Simulation summary

Bi2 Co1 In6(10-10) surface [P-62m, No. 189], 20.7 Å slab | vdW-DF3-opt1 (remark: doubtful) | density of states within about 0.2 eV of the Fermi energy: 0.544 states/eV per atom
Au1 Bi1 Sn2 [R3m, No. 160] | r2SCAN | density of states within about 0.2 eV of the Fermi energy: 0.558 states/eV per atom | Fermi-surface average of vF: 8.448 10⁵ m/s